Calculated properties

[r²SCAN+rVV10] bare Cu(111), reaction Ta(NMe2)5 → Ta(NMe2)4* + NMe2* (dissociative adsorption), 0.88 nm² cell (remark: crowded by its periodic images): Bader charge of the reacting Cu atom at the transition state = 0.08 e, Bader charge of the reacting Ta atom at the transition state = 2.44 e, Bader charge of the reacting N atom at the transition state = -1.14 e